Computed values

[r²SCAN] Pt3CoNb4Si4 (Pm): volume per atom = 14.7 Å3/atom